* AcLuO₂Se [No. 12]: r2SCAN+D3(BJ) (remark: doubtful: it includes the strain energy of another functional's geometry) mixing energy relative to Ac₂O₂Se and Lu₂O₂Se in the P3̄m1 structure 74.30 meV/atom
* YNbO4 [P2/c]: HSE06 electron effective mass 1.85 m_e
* GaGeP [No. 156]: LDA lowest zone-center optical phonon frequency (negative if imaginary) 63.59 cm-1
* RbSrMg₄ [No. 216]: LDA volume per atom 31.0 Å³/atom